Calculated properties

Within r2SCAN, Nb2VPd (P4/mmm) is found to have a volume of 16 Å³ per atom. Ag4TiTe4 (I-42m, tetragonal) was studied in r2SCAN+rVV10, where its mh* (ab plane) equals 0.78 m0 and its hole mass parallel to the c-axis equals 4.7 m0. Within r2SCAN, LaY2Pd2AgIn3 (Amm2, orthorhombic) is found to have a Pd-site Vzz of 16.0 ×10²¹ V/m², an EFG asymmetry parameter η at the Pd site of 0.15, a magnitude of CQ(Pd) of 256 MHz, a highest zero-field quadrupole resonance frequency of the Pd nuclei of 76.4 MHz, an Ag-site Vzz of 4.21 ×10²¹ V/m² and an EFG asymmetry parameter η at the Ag site of 0.20. Within r2SCAN+U, Cs2UF6 (Immm, orthorhombic) is found to have a magnetic moment of 0.2 μB/atom. double perovskite NaGdMgWO6 was studied in r2SCAN, where its Na-site Vzz equals -0.70 ×10²¹ V/m², its EFG asymmetry parameter η at the Na site equals 0.73, its magnitude of CQ(Na) equals 1.75 MHz, its highest zero-field quadrupole resonance frequency of the Na nuclei equals 0.949 MHz, its Gd-site Vzz equals -11.5 ×10²¹ V/m² and its EFG asymmetry parameter η at the Gd site equals 0.09. Within r2SCAN, Ca2Ni3AlP4 (P-4m2) is found to have a number of 3d electrons per nickel atom in filled states of 8.9, a mean energy of the filled nickel 3d states measured from the Fermi level of -2.51 eV, a number of 3p electrons per aluminum atom in filled states of 2.2, a number of 3p electrons per phosphorus atom in filled states of 4.0 and a mean energy of the filled phosphorus 3p states measured from the Fermi level of -4.64 eV. Hf2Zn3Al (Pmm2, orthorhombic) was studied in r2SCAN, where its unscreened Drude ħω_p equals 3.96 eV, its smallest principal value of unscreened ħω_p equals 3.45 eV, its lowest plasmon excitation energy equals 15.79 eV, its αs (opaque sample) equals 48 %, its visible light transmittance of a 10 nm film equals 29 % and its width of the hyperbolic frequency range equals 0.00 eV. ScH2Br3 (P63/mmc, hexagonal) was studied in HSE06, where its calculated minimum vertical gap between the valence and conduction bands equals 3.02 eV and its calculated fundamental gap including spin–orbit effects equals 3.02 eV. BaSc2Te4 (Pnma) was studied in r2SCAN+rVV10, where its occupied Te 5p band center relative to the valence band maximum equals -2.30 eV. Ba5Ti4MoO15 (Cmmm) was studied in r2SCAN+U, where its number of 5p electrons per barium atom in filled states equals 5.9, its mean energy of the filled barium 5p states measured from the Fermi level equals -11.63 eV, its number of 3d electrons per titanium atom in filled states equals 1.9, its mean energy of the filled titanium 3d states measured from the Fermi level equals -4.39 eV, its number of 4d electrons per molybdenum atom in filled states equals 3.8 and its mean energy of the filled molybdenum 4d states measured from the Fermi level equals -4.23 eV. Within r2SCAN, Ca2YCu9 (P63/mmc, hexagonal) is found to have an imaginary part of the interband dielectric function at 0.5 eV of 127, an imaginary part of the interband dielectric function at 0.75 eV of 66, an imaginary part of the interband dielectric function at 1 eV of 33, an imaginary part of the interband dielectric function at 1.25 eV of 19, an imaginary part of the interband dielectric function at 1.5 eV of 13 and an imaginary part of the interband dielectric function at 2 eV of 9.6. Within r2SCAN shifted to the HSE06 gap, LiBe2AsH2 (P21/m, monoclinic) is found to have an energy at which direct absorption first reaches 1 per micrometre of 4.18 eV, a calculated absorption onset relative to the band gap of 0.63 eV, an energy at which direct absorption first reaches 10 per micrometre of 4.28 eV, a direct-transition absorption coefficient α(589 nm) of 0.00 per μm and an ideal PCE at 0.5 μm absorber thickness (direct transitions only) of 0.0 %. Within r2SCAN, BaAg3In (I4mm, tetragonal) is found to have a calculated band gap of 0.0 eV. TiW2 (I4/mmm, tetragonal) was studied in r2SCAN, where its average net Bader charge per Ti atom equals 1.21 e and its average net Bader charge per W atom equals -0.61 e. BaHoCo4O7 (Cmc21, orthorhombic) was studied in r2SCAN+U (remark: 4f levels left out), where its energy above hull (E_hull) equals 9 meV atom⁻¹, its mass density equals 6.09 g cm⁻³ and its total magnetization excluding 4f moments equals 0.00 μB per formula unit. C9H14F5PSe (P-1, triclinic) was studied in r2SCAN+rVV10, where its P-site Vzz equals 5.29 ×10²¹ V/m², its EFG asymmetry parameter η at the P site equals 0.35, its Se-site Vzz equals 51.5 ×10²¹ V/m² and its EFG asymmetry parameter η at the Se site equals 0.06. YNi3ZnAl (P2/m, monoclinic) was studied in r2SCAN, where its free-carrier plasma frequency equals 4.77 eV, its root-mean-square Fermi velocity equals 4.76 ×10⁵ m/s, its ρ·λ equals 11.2 ×10⁻¹⁶ Ω m², its minimum plasma energy ħω_p equals 4.32 eV, its maximum Drude plasma frequency equals 5.33 eV and its ρλ along the most favorable axis equals 8.57 ×10⁻¹⁶ Ω m². In2CrF4 (I4/mmm) was studied in r2SCAN+U, where its CIE 1976 lightness equals 37, its color coordinate a* equals 0.00, its CIE b* equals -8 and its colour coordinate C* (CIELAB) equals 8. Ca3AgSn3 (C2/m, monoclinic) was studied in r2SCAN, where its average QTAIM atomic volume of Ca equals 15.8 Å3, its average QTAIM atomic volume of Ag equals 27.3 Å3 and its average QTAIM atomic volume of Sn equals 40.4 Å3. Within r2SCAN, V5Mn (C2/m, monoclinic) is found to have a calculated band gap of 0.0 eV. Ba3Sb2F (Cmcm) was studied in r2SCAN+rVV10, where its imaginary part of the interband dielectric function at 3 eV equals 7.2 and its imaginary part of the interband dielectric function at 5 eV equals 6.3. Within HSE06, LiHSeO3 (lithium hydrogen selenite) (P212121, orthorhombic) is found to have a calculated minimum vertical gap between the valence and conduction bands of 6.20 eV and a calculated fundamental gap including spin–orbit effects of 5.92 eV. Within r2SCAN, Pt2Au2Zn3 (C2/m, monoclinic) is found to have a nearest-neighbour Pt–Zn distance of 2.55 Å and a nearest-neighbour Au–Zn distance of 2.66 Å. Ni5Al3 (Cmmm) was studied in r2SCAN, where its 11 component of the elastic stiffness tensor in Voigt notation equals 229 GPa, its 12 component of the elastic stiffness tensor in Voigt notation equals 169 GPa, its 13 component of the elastic stiffness tensor in Voigt notation equals 157 GPa, its 22 component of the elastic stiffness tensor in Voigt notation equals 276 GPa, its 23 component of the elastic stiffness tensor in Voigt notation equals 124 GPa and its 33 component of the elastic stiffness tensor in Voigt notation equals 288 GPa.